Simulation summary

formula; space group; system; theory; remark; result
Mn₂Ge; P6̄2m; -; r²SCAN; -; net magnetic moment 2.09 μB per atom
Zr2Cu2P3; P-1; neutral P interstitial, 28-atom cell; r²SCAN+SOC; -; density of states within about 0.4 eV of the Fermi level 0.325 states/eV per atom
MgHg₂Zn₂Te₅(112̄0) slab; R3m; 4.5 Å film; HISS; -; computed smallest direct gap 2.930 eV
Nb₂IrPd; P4/mmm; -; rev-vdW-DF2; doubtful: it includes the strain energy of another functional's geometry; formation energy -0.43 eV per atom
Sc₄Ru₂PdGa; R3̄m; -; PET-OMAD-S (machine-learned potential); -; formation energy -0.68 eV per atom
VIr5; Amm2; -; r²SCAN; -; "lattice constant a 4.339 Å; lattice constant b 8.201 Å; lattice constant c 4.736 Å; density 19.94 g/cm³; mean distance to the nearest neighbour 2.683 Å; mean distance from V to its 12 nearest neighbours 2.708 Å"
CaBi₂O₆(112̄0) slab; P3̄1m; 11.1 Å film; HSE06; -; "mean distance to the nearest neighbour 2.082 Å; distance between the film's outermost nuclei 10.18 Å; shortest distance between two atoms 1.946 Å"
Ti₄IrCu; P4/mmm; -; PBEsol; -; lowest optical phonon at the zone centre (negative if imaginary) 97.61 cm⁻¹